| formula | symmetry | system | method | result |
|---|---|---|---|---|
| F2NbS2 | P-1, triclinic | at 2 GPa | r2SCAN+D3(BJ) | unit-cell parameter a 5.243 Å; b-axis length 5.820 Å; lattice constant c 6.517 Å; crystallographic density Dx 4.115 g cm⁻³; average nearest-neighbor distance ⟨dNN⟩ 2.070 Å; minimum first-shell distance around Nb 2.106 Å |
| KRb3Sr4Bi3As | I4mm | - | PBEsol | electron effective mass 0.16 m₀ |